Calculated properties

Task: estimate the PET-OMat-S (machine-learned potential) result for Ca2Li8As3P (Pm).
Answer: aggregate shear-wave velocity VS 3.635 km s⁻¹ and θD from the mean sound velocity 456.7 K

Task: estimate the MACE-MPA-0 (machine-learned potential) result for BaSbAsP (C2).
Answer: aggregate shear-wave velocity VS 1.714 km s⁻¹ and θD from the mean sound velocity 183.8 K

Q: What does r2SCAN give for MnCo₄Ni₄ (I4/mmm)?
A: The aggregate shear-wave velocity VS is 3.187 km s⁻¹ and the θD from the mean sound velocity is 477.3 K.

Task: estimate the MACE-MPA-0 (machine-learned potential) result for Sr₄Cu₃AgZn₂ (Cm).
Answer: aggregate shear-wave velocity VS 1.796 km s⁻¹ and θD from the mean sound velocity 201.3 K

Task: estimate the PBEsol result for Cu₂CdSiS₃Se (Cm).
Answer: aggregate shear-wave velocity VS 2.490 km s⁻¹ and θD from the mean sound velocity 309.7 K

Task: estimate the SevenNet-l3i5 (machine-learned potential) result for V2CrMo3Mn6 (I4mm).
Answer: aggregate shear-wave velocity VS 3.009 km s⁻¹ and θD from the mean sound velocity 436.4 K

Task: estimate the MACE-MPA-0 (machine-learned potential) result for Ca₄Zn₂N₂BiSb (Pm).
Answer: aggregate shear-wave velocity VS 1.978 km s⁻¹ and θD from the mean sound velocity 234.3 K

Task: estimate the SevenNet-l3i5 (machine-learned potential) result for Hf3ZrMo4Si4 (Pm).
Answer: aggregate shear-wave velocity VS 2.477 km s⁻¹ and θD from the mean sound velocity 323.8 K

Task: estimate the PBEsol result for MoRu2Ni (Imm2).
Answer: aggregate shear-wave velocity VS 3.355 km s⁻¹ and θD from the mean sound velocity 473.6 K

Q: What does PBEsol give for SnPbSi₄Ge₆ (C2)?
A: The aggregate shear-wave velocity VS is 2.958 km s⁻¹ and the θD from the mean sound velocity is 339.2 K.

Q: What does SevenNet-l3i5 (machine-learned potential) give for ZrTiAg₈ (C2/m)?
A: The aggregate shear-wave velocity VS is 1.719 km s⁻¹ and the θD from the mean sound velocity is 219.5 K.

Task: estimate the PET-OMat-S (machine-learned potential) result for V₄Mo₂MnFe (Pmm2).
Answer: aggregate shear-wave velocity VS 3.250 km s⁻¹ and θD from the mean sound velocity 458.4 K

Q: What does PET-OMat-S (machine-learned potential) give for Ti2TaWCo8Ni4 (Fmm2)?
A: The aggregate shear-wave velocity VS is 3.343 km s⁻¹ and the θD from the mean sound velocity is 487.8 K.

Q: What does SevenNet-l3i5 (machine-learned potential) give for Hf4Ta4MnRu7 (P-43m)?
A: The aggregate shear-wave velocity VS is 1.673 km s⁻¹ and the θD from the mean sound velocity is 222.4 K.

Task: estimate the PET-OMat-S (machine-learned potential) result for Sc₂Fe₃RuC₂P₂ (Cm).
Answer: aggregate shear-wave velocity VS 3.773 km s⁻¹ and θD from the mean sound velocity 544.7 K

Q: What does PBEsol give for LaLu5N6 (C2/m)?
A: The aggregate shear-wave velocity VS is 3.399 km s⁻¹ and the θD from the mean sound velocity is 465.2 K.

Task: estimate the r2SCAN result for GaAl₃Sb₂As₂ (Amm2).
Answer: aggregate shear-wave velocity VS 2.967 km s⁻¹ and θD from the mean sound velocity 331.1 K

Q: What does SevenNet-0 (machine-learned potential) give for CaMg2Hf9N3 (P-3m1)?
A: The aggregate shear-wave velocity VS is 2.504 km s⁻¹ and the θD from the mean sound velocity is 313.5 K.

Q: What does CHGNet 0.3.0 (machine-learned potential) give for W4Al3InO16 (P-1)?
A: The aggregate shear-wave velocity VS is 2.875 km s⁻¹ and the θD from the mean sound velocity is 429.6 K.

Q: What does r2SCAN give for Ag₃Pd₂Sn (C2)?
A: The aggregate shear-wave velocity VS is 1.744 km s⁻¹ and the θD from the mean sound velocity is 227.5 K.

Task: estimate the SevenNet-l3i5 (machine-learned potential) result for MoW3S6 (Pm).
Answer: aggregate shear-wave velocity VS 2.191 km s⁻¹ and θD from the mean sound velocity 286.4 K

Q: What does MEAM (force field) give for MnCo₂Ni₁₂ (C2/m)?
A: The aggregate shear-wave velocity VS is 3.154 km s⁻¹ and the θD from the mean sound velocity is 471.6 K.

Task: estimate the MACE-MPA-0 (machine-learned potential) result for La₅As₂P₂Sb (C2/m).
Answer: aggregate shear-wave velocity VS 2.655 km s⁻¹ and θD from the mean sound velocity 281.9 K

Q: What does MACE-MPA-0 (machine-learned potential) give for V₃Cr₂W₃ (Fmmm)?
A: The aggregate shear-wave velocity VS is 2.886 km s⁻¹ and the θD from the mean sound velocity is 398.6 K.

Task: estimate the PET-OMAD-S (machine-learned potential) result for Zr₈OsRu (P1̄).
Answer: aggregate shear-wave velocity VS 2.239 km s⁻¹ and θD from the mean sound velocity 274.9 K

Task: estimate the PET-OMAD-S (machine-learned potential) result for Ba₂Y₂LiCuSe₆ (Pm).
Answer: aggregate shear-wave velocity VS 2.224 km s⁻¹ and θD from the mean sound velocity 246.8 K

Task: estimate the r2SCAN result for Ba₄SrCa₃Bi₄ (I4̄2m).
Answer: aggregate shear-wave velocity VS 1.520 km s⁻¹ and θD from the mean sound velocity 147.0 K

Q: What does MACE-MPA-0 (machine-learned potential) give for Co₃NiCu₁₀ (C2)?
A: The aggregate shear-wave velocity VS is 2.601 km s⁻¹ and the θD from the mean sound velocity is 382.4 K.

Q: What does HSE06 give for CrPdAu₂ (P4/mmm)?
A: The aggregate shear-wave velocity VS is 1.819 km s⁻¹ and the θD from the mean sound velocity is 239.7 K.

Task: estimate the r2SCAN result for K₂AgAuSeS (Cm).
Answer: aggregate shear-wave velocity VS 1.859 km s⁻¹ and θD from the mean sound velocity 206.0 K

Task: estimate the SevenNet-0 (machine-learned potential) result for Sc4FeCoSi2Ge2 (Cm).
Answer: aggregate shear-wave velocity VS 2.702 km s⁻¹ and θD from the mean sound velocity 354.1 K

Task: estimate the PET-OMat-S (machine-learned potential) result for Ga₄PBiSb₂ (P4̄2m).
Answer: aggregate shear-wave velocity VS 2.252 km s⁻¹ and θD from the mean sound velocity 243.8 K